Calculated properties

crystal	system	functional	lowest Hirshfeld spin population on one methyl ligand	highest Hirshfeld spin population on one methyl ligand
gaseous Sn(allyl)Me3⁺	doublet, cation of: (allyl)trimethyltin	ωB97X-D3(BJ)	0.01	0.04